First-principles data

- adsorbate-free Rh(111), surface Rh atom (bonded to 9 Rh, and to Cl of the adsorbate; 0.1 Å above the adsorbate-free surface's top heavy atom; one of 7 alike) beside the adsorbed product of the step MoCl5 → MoCl4* + Cl*, surface coverage 1.01 nm⁻²: PBEsol ΔSCF on r²SCAN+rVV10 geometries (remark: its lab check passed, but had no case like this; the product may have lower forms) core-level Rh 3d5/2 binding energy (from the Fermi level, calibrated to one measured line) 306.87 eV, core-level Rh 3d5/2 binding-energy shift (relative to the substrate's own line) -0.35 eV